Computed values

Al2CuNb in P4/mmm, no. 123
functional: RPA on RPBE's orbitals, for r²SCAN's lowest face
RPA surface energy: 2.18 J/m2